{"compound": "Pt₃P₂", "space_group": "P-4m2, No. 115", "method": "BEEF-vdW", "calculated band-gap energy [eV]": 0.00}
{"compound": "Mg₂TiAl", "space_group": "P4/mmm, No. 123", "method": "r²SCAN", "volume per atom [Å³/atom]": 18.3}
{"compound": "Cs₂KRbPt₂C₄", "space_group": "Cm, No. 8", "method": "HSE12+SOC", "remark": "doubtful: differences from other cells or methods may come from unequal k-meshes, smearings or other settings", "highest zone-center phonon frequency of the computed cell [cm^-1]": 1911}
{"compound": "ZrRu2Si", "space_group": "Fm-3m", "method": "PBEsol", "volume per atom [Å³/atom]": 14.5}
{"compound": "KSnAs", "space_group": "P3m1", "method": "r²SCAN", "lowest ω_opt(Γ) (< 0 if imaginary) [cm^-1]": 90.26, "average lattice thermal conductivity at 300 K [W/m-K]": 3.252, "phonon thermal conductivity perpendicular to the c-axis at 300 K [W/m-K]": 3.897, "c-axis component of the lattice thermal conductivity tensor at 300 K [W/m-K]": 1.961, "directionally averaged lattice thermal conductivity at 300 K without isotope scattering [W/m-K]": 3.300}
{"compound": "BaMgAlSn₂", "space_group": "I-4m2, No. 119", "system": "under +2.25% shear between [001] and [100]", "method": "TPSS", "density of electronic states g(E) within roughly 0.2 eV on either side of the Fermi level [states/eV per atom]": 0.396}
{"compound": "CaMg₂Cu₃", "space_group": "P4/mmm, No. 123", "method": "r²SCAN+SOC", "density of electronic states g(E) within roughly 0.2 eV on either side of the Fermi level [states/eV per atom]": 0.385}
{"compound": "Bi₂ScAlO₆", "space_group": "R3, No. 146", "system": "under biaxial strain of +1.5% in the (0001) plane", "method": "N12", "ε∞ (isotropic average)": 5.695, "static refractive index n(0) averaged over directions": 2.386, "birefringence Δn (ne − no)": -0.078}